Compound & Case & Method & Remark & Result \\
\hline
H$_3$PO$_4$-induced Si–N bond breaking in water at the SiF-NH vertex of a Si$_4$(NH)$_6$ cage that represents silicon nitride and carries H at its remaining vertices & associative pathway, 3 additional explicit waters, etchant concentration 1 mol/L & LC-ωPBE-D3(BJ)/SMD//B3LYP-D4 & this method missed its lab check; the change with temperature is unreliable; ωB97M-V's Si-N barriers are far below those from measured etch rates & decadic logarithm of the Eyring–Polanyi rate per bond in s⁻¹ at 80 °C with etchant at 1 mol dm⁻³ 8.7; decadic logarithm of the Eyring–Polanyi rate per bond in s⁻¹ at 160 °C with etchant at 1 mol dm⁻³ 7.7 \\
aqueous cleavage of the Ga-O bond of Ga(OH)2(H2O)-OSn(OH)3 (a cluster model of an oxide of In, Ga, Zn or Sn, such as IGZO or ITO) by OH⁻ & microsolvated by 3 additional H2O, c(etchant) = 1 mol/L, bond hydrolysis & ωB97M-V/C-PCM//B3LYP-D4 & this method missed its lab check; the change with temperature is unreliable; the metal has fewer neighbors than in many solids, so may react far more easily than its film; the metal may hold too few waters; ωB97M-V's barriers on metals are below measured ones; forms with a further bridge, which can be much lower, were left out & decadic logarithm of the Eyring–Polanyi rate per bond in s⁻¹ at 80 °C with etchant at 1 mol dm⁻³ 8.4 \\
acid hydrolysis of the Si–N bond in the silicon nitride cluster model Si(NH$_2$)$_2$F-NHSiH$_3$ by H$_3$O⁺ in aqueous solution & associative pathway, 6 additional explicit waters, etchant concentration 1 mol/L & r²SCAN-D4/SMD//B3LYP-D4 & this method missed its lab check; the change with temperature is unreliable; probably overstates the barrier, as another protonated group would leave first; ωB97M-V's Si-N barriers are far below those from measured etch rates & decadic logarithm of the Eyring–Polanyi rate per bond in s⁻¹ at 80 °C with etchant at 1 mol dm⁻³ 9.1; decadic logarithm of the Eyring–Polanyi rate per bond in s⁻¹ at 160 °C with etchant at 1 mol dm⁻³ 8.4 \\
oxidation of the Ge–Ge bond in the germanium cluster model GeH(GeH$_3$)(OH)–GeH$_3$ by peracetic acid in aqueous solution & 3 more waters included explicitly, 1 mol dm⁻³ etchant, oxidation proceeds stepwise & ωB97M-V/C-PCM//B3LYP-D4 & this method missed its lab check; the change with temperature is unreliable; probably too high, as this functional overestimates saddles with a long O-O bond; ωB97M-V's barriers for Ge and SiGe are far above those from measured etch rates & decadic logarithm of the Eyring–Polanyi rate per bond in s⁻¹ at 80 °C with etchant at 1 mol dm⁻³ -5.6 \\
aqueous cleavage of the Si-Si bond of SiH2(OH)-SiH2CH3 (a cluster model of carbon-doped silicon) by HF & associative pathway, 3 additional explicit waters, etchant concentration 1 mol/L & PBE0-D3(BJ)/SMD//B3LYP-D4 & this method missed its lab check; the change with temperature is unreliable & decadic logarithm of the Eyring–Polanyi rate per bond in s⁻¹ at 80 °C with etchant at 1 mol dm⁻³ -3.7 \\
aqueous-phase scission of the tantalum–oxygen bond in TaO(OH)$_2$-OTaO(OH)$_2$ (a molecular model for Ta$_2$O$_5$) by the HF$_2$⁻ ion & 3 additional explicit H₂O, etchant at 1 mol L⁻¹, path starting with binding of the new group at the metal center & LC-ωPBE-D3(BJ)/SMD//B3LYP-D4 & this method missed its lab check; the change with temperature is unreliable; rough, as its top isn't a saddle; the metal has fewer neighbors than in many solids, so may react far more easily than its film; the metal may hold too few waters; ωB97M-V's barriers on metals are below measured ones; forms with a further bridge, which can be much lower, were left out & decadic logarithm of the Eyring–Polanyi rate per bond in s⁻¹ at 80 °C with etchant at 1 mol dm⁻³ 0.0 \\
acid hydrolysis of the Sc–O bond in the Sc$_2$O$_3$ cluster model Sc(OH)F(H$_2$O)-OSc(OH)$_2$(H$_2$O) by aqueous H$_3$O⁺ & microsolvated by 3 additional H2O, c(etchant) = 1 mol/L, bond hydrolysis & ωB97M-V/C-PCM//B3LYP-D4 & this method missed its lab check; the change with temperature is unreliable; the metal has fewer neighbors than in many solids, so may react far more easily than its film; the metal may hold too few waters; ωB97M-V's barriers on metals are below measured ones; forms with a further bridge, which can be much lower, were left out & decadic logarithm of the Eyring–Polanyi rate per bond in s⁻¹ at 80 °C with etchant at 1 mol dm⁻³ 1.6; decadic logarithm of the Eyring–Polanyi rate per bond in s⁻¹ at 160 °C with etchant at 1 mol dm⁻³ 3.4 \\
Si–Cl bond scission via acid hydrolysis with H$_3$O⁺(aq) in the post-halogen-etch silicon model cluster Si(SiH$_3$)$_3$–Cl & associative pathway, 3 additional explicit waters, etchant concentration 1 mol/L & LC-ωPBE-D3(BJ)/SMD//B3LYP-D4 & this method missed its lab check; the change with temperature is unreliable; probably too high, as the hydronium must stay beside the bond & decadic logarithm of the Eyring–Polanyi rate per bond in s⁻¹ at 80 °C with etchant at 1 mol dm⁻³ -0.9; decadic logarithm of the Eyring–Polanyi rate per bond in s⁻¹ at 160 °C with etchant at 1 mol dm⁻³ -0.3 \\
aqueous oxidation of the Si-Si bond of Si(SiH3)(NH2)(OH)-SiH3 (a cluster model of silicon with nitrogen) by H2O2 & 3 more waters included explicitly, 1 mol dm⁻³ etchant, oxidation proceeds stepwise & LC-ωPBE-D3(BJ)/SMD//B3LYP-D4 & this method missed its lab check; the change with temperature is unreliable & decadic logarithm of the Eyring–Polanyi rate per bond in s⁻¹ at 80 °C with etchant at 1 mol dm⁻³ 0.1 \\
Zr(OH)$_3$-NHZr(OH)$_3$ + OH⁻ reaction in water (Zr–N cleavage, cluster model of an oxidized Zr nitride surface) & microsolvated by 3 additional H2O, c(etchant) = 1 mol/L, bond hydrolysis & LC-ωPBE-D3(BJ)/SMD//B3LYP-D4 & this method missed its lab check; the change with temperature is unreliable; rough, as its top isn't a saddle; the metal has fewer neighbors than in many solids, so may react far more easily than its film; the metal may hold too few waters; ωB97M-V's barriers on metals are below measured ones; forms with a further bridge, which can be much lower, were left out & decadic logarithm of the Eyring–Polanyi rate per bond in s⁻¹ at 80 °C with etchant at 1 mol dm⁻³ 6.2 \\
Si-N cleavage reaction in the SiN_x wet etch by aqueous HF (model cluster Si(NHSiH$_3$)$_2$(OH)-NHSiH$_3$) & associative pathway, 3 additional explicit waters, etchant concentration 1 mol/L & DLPNO-CCSD(T)/CBS//B3LYP-D4 plus ωB97M-V/SMD solvation & this method missed its lab check; the change with temperature is unreliable; ωB97M-V's Si-N barriers are far below those from measured etch rates & decadic logarithm of the Eyring–Polanyi rate per bond in s⁻¹ at 80 °C with etchant at 1 mol dm⁻³ 3.6 \\
Si–H bond oxidation by peracetic acid (PAA) in water for the Si(GeH$_3$)(SiH$_3$)$_2$-H cluster model of SiGe & concerted oxidation with 3 additional explicit waters, etchant concentration 1 mol L⁻¹ & ωB97M-V/C-PCM//B3LYP-D4 & this method missed its lab check; the change with temperature is unreliable; B3LYP-D4 and ωB97M-V disagree, so the saddle may be misplaced; probably too high, as this functional overestimates saddles with a long O-O bond & decadic logarithm of the Eyring–Polanyi rate per bond in s⁻¹ at 80 °C with etchant at 1 mol dm⁻³ -11.8 \\
the aqueous cleavage of the Si-Si bond of SiH(OSiH3)2-SiH3 (a cluster model of silicon's native oxide) by HF2⁻ & 3 further explicit waters, etchant at 1 mol/L, associative path & PBE0-D3(BJ)/SMD//B3LYP-D4 & this method missed its lab check; the change with temperature is unreliable; rough, as its top isn't a saddle & decadic logarithm of the Eyring–Polanyi rate per bond in s⁻¹ at 80 °C with etchant at 1 mol dm⁻³ 1.5 \\
acetic acid-induced Si–O scission in Si(OH)$_3$-OSiH$_3$ (a cluster mimicking SiO$_2$) in aqueous medium & associative pathway, 3 additional explicit waters, etchant concentration 1 mol/L & PBE0-D3(BJ)/SMD//B3LYP-D4 & this method missed its lab check; the change with temperature is unreliable & decadic logarithm of the Eyring–Polanyi rate per bond in s⁻¹ at 80 °C with etchant at 1 mol dm⁻³ -0.3 \\
Si–Si oxidation by HO$_2$⁻(aq) in silicon modeled as the SiH$_2$(OH)-SiF$_3$ cluster & 3 more waters included explicitly, 1 mol dm⁻³ etchant, oxidation proceeds stepwise & DLPNO-CCSD(T)/CBS//B3LYP-D4 plus ωB97M-V/SMD solvation & this method missed its lab check; the change with temperature is unreliable & decadic logarithm of the Eyring–Polanyi rate per bond in s⁻¹ at 80 °C with etchant at 1 mol dm⁻³ 8.4 \\
the aqueous cleavage of the Ge-Ge bond of GeH3-GeH3 (a cluster model of germanium) by HF & 3 further explicit waters, etchant at 1 mol/L, direct path with no adduct & LC-ωPBE-D3(BJ)/SMD//B3LYP-D4 & this method missed its lab check; the change with temperature is unreliable; ωB97M-V's barriers for Ge and SiGe are far above those from measured etch rates & decadic logarithm of the Eyring–Polanyi rate per bond in s⁻¹ at 80 °C with etchant at 1 mol dm⁻³ -13.1 \\
Ge–Ge scission by F⁻ in aqueous media (germanium modeled as the Ge(GeH$_3$)$_2$F–GeH$_3$ cluster) & associative pathway, 3 additional explicit waters, etchant concentration 1 mol/L & ωB97M-V/C-PCM//B3LYP-D4 & this method missed its lab check; the change with temperature is unreliable; ωB97M-V's barriers for Ge and SiGe are far above those from measured etch rates & decadic logarithm of the Eyring–Polanyi rate per bond in s⁻¹ at 80 °C with etchant at 1 mol dm⁻³ -5.8 \\
cleavage of the W–O bond by aqueous F⁻ in the WO$_2$(OH)-OWO$_2$OH cluster model of WO$_3$ & 3 additional explicit H₂O, etchant at 1 mol L⁻¹, path starting with binding of the new group at the metal center & PBE0-D3(BJ)/SMD//B3LYP-D4 & this method missed its lab check; the change with temperature is unreliable; the metal has fewer neighbors than in many solids, so may react far more easily than its film; the metal may hold too few waters; ωB97M-V's barriers on metals are below measured ones; forms with a further bridge, which can be much lower, were left out & decadic logarithm of the Eyring–Polanyi rate per bond in s⁻¹ at 80 °C with etchant at 1 mol dm⁻³ 7.9 \\
Si–C bond cleavage in the SiC or SiCO cluster model Si(OH)F$_2$-CH$_2$SiH$_3$ by HF$_2$⁻ in aqueous solution & associative pathway, 3 additional explicit waters, etchant concentration 1 mol/L & r²SCAN-D4/SMD//B3LYP-D4 & this method missed its lab check; the change with temperature is unreliable; B3LYP-D4 and ωB97M-V disagree, so the saddle may be misplaced & decadic logarithm of the Eyring–Polanyi rate per bond in s⁻¹ at 80 °C with etchant at 1 mol dm⁻³ -2.6 \\
aqueous-phase scission of the silicon–tin bond in SiH$_3$-SnH$_3$ (a molecular model for SiGeSn) by the HF$_2$⁻ ion & associative pathway, 3 additional explicit waters, etchant concentration 1 mol/L & LC-ωPBE-D3(BJ)/SMD//B3LYP-D4 & this method missed its lab check; the change with temperature is unreliable & decadic logarithm of the Eyring–Polanyi rate per bond in s⁻¹ at 80 °C with etchant at 1 mol dm⁻³ 0.9 \\
aqueous cleavage of the Si-O bond of Si(CH3)-O at a corner of the cage Si4O6, whose other corners bear H (a cluster model of a low-k organosilicate) by water & adduct-free direct route in pure H₂O, 3 explicit waters in addition to the reactants & ωB97M-V/C-PCM//B3LYP-D4 & this method missed its lab check; the change with temperature is unreliable & log₁₀(k$_{TST}$/s⁻¹) per bond (pure H₂O, 80 °C) -2.9; log₁₀(k$_{TST}$/s⁻¹) per bond (pure H₂O, 160 °C) -1.7 \\
cleavage of the P–F bond of [PH(O)$_2$-F]⁻ by OH⁻ in water & microsolvated by 3 additional H2O, c(etchant) = 1 mol/L, direct path without an adduct & r²SCAN-D4/SMD//B3LYP-D4 & this method missed its lab check; the change with temperature is unreliable; continuum solvation is poor at so high a charge & decadic logarithm of the Eyring–Polanyi rate per bond in s⁻¹ at 80 °C with etchant at 1 mol dm⁻³ -0.3 \\
B–O cleavage of [B(OH)$_3$-OSiH$_3$]⁻(aq) by HF$_2$⁻(aq) (borosilicate glass cluster model) & extra explicit H2O: 3, etchant: 1 mol/L, mechanism: dissociative & ωB97M-V/C-PCM//B3LYP-D4 & this method missed its lab check; the change with temperature is unreliable; continuum solvation is poor at so high a charge & decadic logarithm of the Eyring–Polanyi rate per bond in s⁻¹ at 80 °C with etchant at 1 mol dm⁻³ 5.6 \\
aqueous cleavage of the Si-As bond of SiH2(OH)-AsH2 (a cluster model of arsenic-doped silicon) by OH⁻ & associative pathway, 3 additional explicit waters, etchant concentration 1 mol/L & LC-ωPBE-D3(BJ)/SMD//B3LYP-D4 & this method missed its lab check; the change with temperature is unreliable & decadic logarithm of the Eyring–Polanyi rate per bond in s⁻¹ at 80 °C with etchant at 1 mol dm⁻³ 4.6 \\